Computed values

clean, 2×1-reconstructed three-layer Ge film on Si(001), reaction Si2H6(g) → Si2H5* + H* (dissociative adsorption) at the two atoms of one dimer (bare Ge and bare Ge), 2.36 nm² cell
functional: transition-state theory on rev-vdW-DF2//r2SCAN+rVV10
remark: r2SCAN+rVV10 missed its lab check on barriers
lg(k/s⁻¹), adsorbed state → TS, at 800 °C: 9.2
lg(k/s⁻¹), adsorbed state → TS, at 1000 °C: 9.6

otherwise clean Si(001) surface in its 2×1 reconstruction under +1.5% in-plane strain, reaction SiH3* → SiH2* + H* (decomposition of an adsorbed fragment; the group's H moves to a surface Si atom that is three or more bonds from its site, and its Si atom bonds to a surface Si atom that is two bonds from its site) at the two atoms of one dimer (Si-SiH3 and Si-H), 2.44 nm² cell
functional: transition-state theory on r2SCAN+rVV10
remark: this method missed its lab check on barriers; a bare dimer is flat rather than buckled in some state; a lower path may exist; a spin crossing wasn't calculated; on this stretched face a flat dimer may be lower
lg(k/s⁻¹) at 400 °C: 6.5
lg(k/s⁻¹) at 600 °C: 7.9
lg(k/s⁻¹) at 800 °C: 8.8
lg(k/s⁻¹) at 1000 °C: 9.4

amorphous SiO2 with 4.1 OH/nm², reaction O-SiH2(NEt2)* → O-SiH2(NHEt)* + CH2=CH2 (alkene elimination; following O-H* + SiH2(NEt2)2 → O-SiH2(NEt2)* + HNEt2; the grafted Si is bonded to one O of the surface), 1.45 nm² cell
functional: transition-state theory on ωB97M-V//r2SCAN+rVV10
remark: not checked against measurements; one patch of a glass that a learned potential made
lg(k/s⁻¹) at 100 °C: -16.0
lg(k/s⁻¹) at 200 °C: -9.8
lg(k/s⁻¹) at 300 °C: -5.8
lg(k/s⁻¹) at 400 °C: -3.0

α-Al2O3(0001), hydroxylated, 15.3 bridging OH groups/nm², reaction O-H* + Hf(NEtMe)4 → O-Hf(NEtMe)3* + HNEtMe (first ligand exchange), 1.37 nm² cell
functional: transition-state theory on r2SCAN+rVV10
remark: this method missed its lab check on barriers
lg(k/s⁻¹), adsorbed state → TS, at 100 °C: 6.9
lg(k/s⁻¹), adsorbed state → TS, at 200 °C: 8.2
lg(k/s⁻¹), adsorbed state → TS, at 300 °C: 8.9
lg(k/s⁻¹), adsorbed state → TS, at 400 °C: 9.5

fluorinated anatase TiO2(101), with 5.2 terminal F and 5.2 bridging F per nm², etch step *TiF2 + *O + HF(g) + HF(g) → *TiF2-F + *O-H + HF(g) (HF splitting its H-F bond over TiF2 and O, with a second HF as the proton's relay), 1.16 nm² cell
functional: transition-state theory on rev-vdW-DF2//r2SCAN+rVV10
remark: not checked against measurements
log₁₀[k(25 °C)/s⁻¹] for reaction from the adsorbed complex: -7.8
log₁₀[k(250 °C)/s⁻¹] for reaction from the adsorbed complex: 0.2
log₁₀[k(600 °C)/s⁻¹] for reaction from the adsorbed complex: 4.3

Pt(111) with 3.7 O per nm² on its terrace, etch step *PtO + *O → PtO2(g) (the Pt is an adatom, and takes O from the terrace), 1.07 nm² cell
functional: transition-state theory on r2SCAN+rVV10
remark: not checked against measurements; its electronic state is in doubt; the path was followed in a higher electronic state; the products lie above the transition state
log10[k(25 °C)/s⁻¹] for crossing the barrier: -0.2
log10[k(250 °C)/s⁻¹] for crossing the barrier: 5.6
log10[k(600 °C)/s⁻¹] for crossing the barrier: 8.6

fluorinated ZnO(10-10) in the wurtzite structure, 11.9×10¹⁴ F/cm², ligand transfer F* + Hacac → acac* + HF, which hands acac to a top Zn atom (originally bonded to 4 F and 1 O), 1.34 nm² cell
functional: transition-state theory on HSE06-D3(BJ)//r2SCAN+rVV10
remark: r2SCAN+rVV10 missed its lab check on barriers; a higher saddle may lie on the way; the products lie above the transition state; the surface is metastable, as it has a lower form
log10 of the rate coefficient in s⁻¹ for crossing the activation barrier from the adsorbed state, 150 °C: 5.9
log10 of the rate coefficient in s⁻¹ for crossing the activation barrier from the adsorbed state, 250 °C: 7.1
log10 of the rate coefficient in s⁻¹ for crossing the activation barrier from the adsorbed state, 350 °C: 7.9

β-Ga2O3(010), hydroxylated, terminal OH 5.8 nm⁻², bridging OH 5.8 nm⁻², reaction O-H* + AlMe2(OiPr) → O-AlMe(OiPr)* + CH4 (first ligand exchange), 1.37 nm² cell
functional: transition-state theory on RPBE//r2SCAN+rVV10
remark: r2SCAN+rVV10 missed its lab check on barriers
lg(k/s⁻¹), adsorbed state → TS, at 100 °C: 4.3
lg(k/s⁻¹), adsorbed state → TS, at 200 °C: 5.9
lg(k/s⁻¹), adsorbed state → TS, at 300 °C: 6.9
lg(k/s⁻¹), adsorbed state → TS, at 400 °C: 7.7